DFT results

We ran HSE06 on a random solid solution of As2Te1.5Se1.5 [C2/m, No. 12] and found that its separation between the VBM and the conduction-band edge close to wave vector (0.62, 0, −0.49) is 0.89 eV, its separation between the VBM and the conduction-band edge close to wave vector (0.03, 0, 0.31) is 0.91 eV, its separation between the VBM and the conduction-band edge close to wave vector (0.26, 0, −0.47) is 0.94 eV and its E_g to the CB edge at the BZ-boundary k-point (1, 0, 0) is 1.04 eV.
When mullite-type Bi2Fe2Ga2O9 (100) (Bi-terminated, with GaO beneath) is calculated with r2SCAN+U, the perpendicular relaxation of the outermost bismuth atoms away from the slab's central plane is -0.10 Å.
We ran HSE06 on ordered AgAlTe1.5S0.5 (11-1) [C2, No. 5] (Ag-terminated, with Te beneath, from the bulk band edges) and found that its ionization potential is 5.93 eV.
We ran r2SCAN+U on Al2V4O9 (001) [C2/c, No. 15] (V-terminated, with 3 O beneath) and found that its surface energy γ is 1.55 J/m2.
When interstitial P in In4As3P [P-43m] (in the growth that favours it most) is calculated with r2SCAN+rVV10 with HSE06 band edges, the formation energy at the VBM for charge state +3 is 2.50 eV, the formation energy at the VBM for charge state +2 is 2.35 eV, the formation energy at the VBM for charge state +1 is 2.19 eV, the formation energy at the VBM for charge state 0 is 2.79 eV and the formation energy at the VBM for charge state -1 is 3.68 eV.
We ran r2SCAN on Cu3Au-type VPt3 and found that its magnetic moment on the vanadium atom is 1.69 μ_B and its magnetic moment on the platinum atom is -0.14 μ_B. Experiment gives VPt3 (phase not stated) an ordered moment of 1 μB (for V, 1.7 K, atomically ordered).
We ran HSE06 on O_As in ordered GaAs0.75P0.25 [P-43m, No. 215] and found that its transition level ε(+/-) measured from the VBM is 1.02 eV and its transition level ε(+/-) measured down from the CBM is 0.65 eV.
When S on O's site next to interstitial Li in alpha-quartz SiO2 [P3221] is calculated with HSE06 (remark: the host may rearrange around S_O–Li_i(-1)), the μ_spin(q = -1) is 0 μ_B.
We ran r2SCAN+rVV10 on a self-localized electron in Re6Se7I4 [R3c, No. 161] and found that its self-trapping energy is 0.01 eV, its E_c − E_t is 0.08 eV and its lattice deformation energy is 0.07 eV.
When C4H3KN2O4 (010) [C2/c, No. 15] (O-terminated, with H beneath) is calculated with r2SCAN+rVV10, the perpendicular relaxation of the outermost oxygen atoms away from the slab's central plane is 0.02 Å.
When Sr_Hf-Y_Zr in ordered Hf0.5Zr0.5O2 [Pc, No. 7] (modeled as an ordered alloy) is calculated with HSE06, the μ_spin(q = -1) is 0 μ_B and the μ_spin(q = -3) is 0 μ_B.
When Br_Te in indium monotelluride [R3m, No. 160] (Wyck. 3a, frac. coords. 0 0 0.28, most defect-favoring growth limit) is calculated with r2SCAN+rVV10 with HSE06 band edges, the formation energy at the VBM for charge state +1 is 0.38 eV, the formation energy at the VBM for charge state 0 is 1.18 eV and the formation energy at the VBM for charge state -1 is 1.71 eV.